Calculated properties

LAK on r2SCAN geometries gives ZnTe (F-43m) with In on 6.25% of the Zn sites (1.1×10²¹ cm⁻³) (periodic array of neutral dopants, at the undoped r2SCAN+rVV10 lattice, no spin-orbit coupling) (remark: not checked against measurements; its carriers are neither clearly free nor bound) a mean energy of the minority-spin In s level in the conduction band (above the valence band edge) of 2.38 eV, a bottom of the minority-spin In s level in the conduction band (above the valence band edge) of 2.10 eV, a top of the minority-spin In s level in the conduction band (above the valence band edge) of 2.50 eV, a filling of the minority-spin In s level in the conduction band of 0.0 % and a share on In of the minority-spin In s level in the conduction band of 35 %.